First-principles data

Q: What does a mean-field microkinetic model on optB88-vdW//rev-vdW-DF2 (worse than guessing on published processes) give for thermal ALD of CoSi on Co/Si-terminated CoSi(100) from Co(tmeda)Cl2, then Si2Cl6, then H2 (doses: 10 Pa for 2 s then 100 Pa for 10 s then 100 Pa for 10 s, with 5 s purges, tmeda: tetramethylethylenediamine) (remark: this model missed its lab check; growth from the precursor alone may be false; the precursor already loosens a ligand as it lands; the model has no sink for the precursor's carbon, so any that stays limits growth; some by-products' volatility is assumed; no growth of CoSi; that may be false, as this functional puts deposition too far uphill)?
A: The net Co growth per cycle (100 °C) is 0.00 atoms/nm² and the net Si growth per cycle (100 °C) is 0.00 atoms/nm².

Task: estimate the a mean-field microkinetic model on optB88-vdW//rev-vdW-DF2 (worse than guessing on published processes) result for thermal ALD of CoSi2 on Si-terminated CoSi2(111) from Co(EtCp)2, then SiH2I2 (doses: 10 Pa for 2 s then 100 Pa for 10 s, with 5 s purges) (remark: this model missed its lab check; growth from the precursor alone may be false; the model has no sink for the precursor's carbon, so any that stays limits growth; no growth of CoSi2, with solid C favoured; that may be false, as this functional puts deposition too far uphill; not yet steady).
Answer: net Co growth per cycle (200 °C) 0.00 atoms/nm², net Si growth per cycle (200 °C) 0.00 atoms/nm², net Co growth per cycle (300 °C) 0.058 atoms/nm² and net Si growth per cycle (300 °C) 0.12 atoms/nm²